Calculated properties

r2SCAN run on Rb2In4IClBr4 in Cmmm (remark: doubtful: the cell and its end members may not have kept one structure) finished: energy of mixing ΔE_mix (reference states: RbIn₂ClBr₂ and RbIn₂IBr₂, both in space group I4/mmm) = 7.762 meV per atom